Calculated properties

At the r²SCAN+rVV10, against HSE06's band edges level, an arsenic dopant on a selenium site in RbSmSe2 (R-3m, no. 166) (remark: 4f levels left out) shows a dopant acceptor level above the valence-band top of 1.13 eV.

At the a hydrogen-like model (on r²SCAN's band mass) level, a sodium dopant on a mercury site in MgHg4Te5 (I-4, no. 82) (remark: a hydrogen-like estimate) shows a dopant acceptor level above the valence-band top of 0.02 eV and a defect's deepest level, from the nearer band edge of 0.02 eV.